Calculated properties

Q: What does hybrid DFT (HSE06) give for Ge5SSe3Te (R3m) (pressurized to 2 GPa)?
A: The calculated lowest direct band-gap energy E_dir is 0.356 eV.

Q: What does DFT-PBEsol give for TaIr3O8 (R-3)?
A: The elastic tensor component C33 is 387.4 GPa, the elastic tensor component C44 is 149.1 GPa, the Poisson's ratio (Voigt–Reuss–Hill average) is 0.332, the isotropic aggregate V_P is 6.201 km/s, the speed of sound (shear waves, polycrystal) is 3.107 km/s and the Debye temperature Θ_D from the average sound velocity is 483.8 K.